DFT results

## In3S6Sb3SeTe2 in Cm
MACE-MPA-0+D3(BJ) (machine-learned potential) results
K0: 34 GPa

## AlGaIn4N6 in Cm
MACE-MPA-0 (machine-learned potential) results
K0: 128 GPa

## BaO9SnSr2Ti2 in P3m1
rigid-ion Morse (force field) results
K0: 162 GPa

## Mo3S4Se2 in P1
GFN1-xTB (tight binding) results
remark: doubtful: it relaxed to a cell whose proportions differ from the given one's by over 8%
K0: 51 GPa